DFT results

AlB₃P₄ (P-43m)
functional: vdW-DF-C09
E_mix (ref. AlP and BP, both F-43m): 247.3 meV per atom

AlBP2 (P-4m2)
functional: GGA-PBEsol
remark: doubtful: the cell and its end members may not have kept one structure
E_mix (ref. AlP and BP, both F-43m): 259.8 meV per atom